Within r2SCAN+rVV10, SnRuPbBaO₆ [I4̄] is found to have a DOS within ~0.4 eV of E_F of 0.221 states/eV per atom, a spin polarization near E_F of -85.93 % and a maximum local spin moment of 1.472 μB.